Calculated properties

| compound | system | theory | remark | average interfacial W-B bond length (added atoms to substrate) [Å] | average interfacial W-N bond length (added atoms to substrate) [Å] |
|---|---|---|---|---|---|
| bcc W(100) under a monolayer of hexagonal BN | cell cross-section parallel to the surface: 161 Å² | r²SCAN+rVV10 | the bare face reconstructs in this cell | 2.61 | 2.34 |